DFT results

Formula & Symmetry & System & Theory & Remark & Result \\
\hline
AlN & - & substitutional molybdenum on the aluminum site, charge -1, spin 2, about C1 symmetry, nucleus: N with 3 Al at 1.82 to 1.84 Å and 1 Mo at 2.18 Å, 2.18 Å from the atom with the most spin & hybrid DFT (HSE06) & - & a$_{iso}$(¹⁴N) 1.33 MHz; ¹⁴N anisotropic hyperfine constant b (A∥ = a + 2b) -0.41 MHz; local spin population from Voronoi analysis 0.143 electrons; PAW-sphere s spin population of the atom 0.002 electrons; spin-up minus spin-down p occupation in the atom's PAW sphere 0.045 electrons \\
BN & F$\bar{4}$3m & substitutional cobalt on the boron site, charge +1, spin 1/2, about Cs symmetry, nucleus: N with 3 B at 1.52 to 1.57 Å and 1 Co at 1.74 Å, 1.74 Å from the atom with the most spin & PBEsol on HSE06 geometries & - & a$_{iso}$(¹⁴N) 5.49 MHz; ¹⁴N anisotropic hyperfine constant b (A∥ = a + 2b) 7.15 MHz; ¹⁴N NQCC -0.68 MHz; local spin population from Voronoi analysis 0.110 electrons \\
wurtzite GaN & P63mc & Li on Ga's site next to Si on Ga's site, charge +1, spin 1, about C1 symmetry, nucleus: N with 3 Ga at 1.94 to 1.95 Å and 1 Li at 2.31 Å, with the most spin, mean of 2 alike & PBEsol on HSE06 geometries & - & a$_{iso}$(¹⁴N) 7.09 MHz; ¹⁴N anisotropic hyperfine constant b (A∥ = a + 2b) 10.6 MHz; ¹⁴N NQCC 1.52 MHz; local spin population from Voronoi analysis 0.481 electrons \\
sinoite (Si$_{2}$N$_{2}$O) & - & complex formed by a nitrogen antisite on the oxygen site and substitutional fluorine on the oxygen site, charge +1, spin 1/2, about Cs symmetry, nucleus: N with 3 Si at 1.72 to 1.73 Å, 2.76 Å from the atom with the most spin, mean of 2 alike & r²SCAN on HSE06 geometries & in a test radical the isotropic part was over 25% off the all-electron value & a$_{iso}$(¹⁴N) 2.79 MHz; ¹⁴N anisotropic hyperfine constant b (A∥ = a + 2b) 2.43 MHz \\
β-Si$_{3}$N$_{4}$ & P6$_{3}$/m & complex formed by a silicon antisite on the nitrogen site and substitutional carbon on the nitrogen site, charge +1, spin 1/2, on the N site with 3 Si at a mean 1.73 Å and the N site with 3 Si at a mean 1.73 Å, about C1 symmetry, nucleus: N with 3 Si at 1.70 to 1.76 Å, 2.81 Å from the atom with the most spin & r²SCAN on HSE06 geometries & this charge is never the stable one; in a test radical the isotropic part was over 25% off the all-electron value & a$_{iso}$(¹⁴N) 15.3 MHz; ¹⁴N anisotropic hyperfine constant b (A∥ = a + 2b) 5.86 MHz \\